Computed values

CuPt4 (101) [No. 87], d_slab = 9.8 Å | LDA (remark: doubtful: it includes the strain energy of another functional's geometry) | γ_surf: 2.61 J m-2
C3NbTa2W [No. 160] | PBEsol (remark: without LO-TO splitting) | highest Γ-point phonon frequency: 696 1/cm